Simulation summary

[r2SCAN+rVV10] BaGeF4 in P4/nmm: mean atomic volume = 15 A^3/atom
[r²SCAN] Sr2IrCuGa4 in Amm2: interband contribution to ε2 at 0.5 eV = 64, interband contribution to ε2 at 0.75 eV = 57, interband contribution to ε2 at 1 eV = 34, interband contribution to ε2 at 1.25 eV = 25, interband contribution to ε2 at 1.5 eV = 20, interband contribution to ε2 at 2 eV = 11